Simulation summary

[WC] rhombohedral ScInAl2O6 (space group R3): electron effective mass m* = 0.40 m_e
[LAK] AgCu5Sb2 (space group Amm2) (remark: doubtful: it includes the strain energy of another functional's geometry): formation energy from the elements = 0.12 eV/atom
[GGA-PBEsol] Ruddlesden-Popper Sr2TiO4 (space group I4/mmm): lowest optical phonon frequency at Γ (imaginary shown as negative) = 112.8 cm⁻¹
[SevenNet-l3i5 (machine-learned potential)] triclinic Al2SnO5 (space group P-1): formation energy from the elements = -2.39 eV/atom
[PW91] tetragonal TlAlH4 (space group I4/mcm): theoretical band gap = 0.00 eV
[GGA-PBEsol] rhombohedral bismuth antimonide (space group R3m) (remark: without LO-TO splitting): highest Γ-point phonon frequency = 121 cm⁻¹
[GGA-PBEsol] orthorhombic MnIr3 (space group Cmcm), biaxial ε∥ = -2%, (001) plane: magnetization M = 0.00 Bohr magnetons per atom
[PBE+D3(BJ)] trigonal NbSn2S3Se3 (space group P3m1): formation energy from the elements = -0.59 eV/atom
[GGA-PBEsol] tetragonal ordered InP0.5As0.5 (space group P-4m2): atomic volume = 26.7 Å³/atom
[GGA-PBE] trigonal ordered MoS1.5Se0.5 (space group P-3m1), P-3m1 atomic arrangement with 5% mixed pairs (remark: doubtful: it includes the strain energy of another functional's geometry): relative energy E_rel (reference: P3m1 ordering) = 0.844 meV atom⁻¹
[PET-OMat-S+D3(BJ) (machine-learned potential)] CdI2-type hafnium disulphide, biaxial ε∥ = -3.6%, (0001) plane: strain-induced change in total energy = 32.55 meV atom⁻¹, avg. in-plane stress (+ = tension) = -6.867 GPa
[GGA-PBEsol] orthorhombic HfSi2O6 (space group C222): atomic volume = 17.2 Å³/atom
[r²SCAN] rutile titania, +1.5% [001] uniaxial strain, lateral dimensions fixed (remark: doubtful: it includes the strain energy of another functional's geometry): strain-induced change in total energy = 0.932 meV atom⁻¹
[r²SCAN] rhombohedral Zr2W2C3 (space group R3m), biaxial ε∥ = -0.5%, (0001) plane: lattice parameter a = 3.150 angstrom, lattice parameter c = 30.81 angstrom, density = 11.03 g/cc, average nearest-neighbor distance = 2.191 angstrom, minimum first-shell distance around W = 2.106 angstrom, largest W–ligand distance in the first coordination shell = 2.135 angstrom
[MACE-MPA-0 (machine-learned potential)] SnPb2Se2Te (space group Immm): formation energy from the elements = -0.47 eV/atom
[GGA-PBEsol] Hf2AlB2 (space group Cmmm): DOS near EF (about ±0.2 eV) = 0.272 states/eV per atom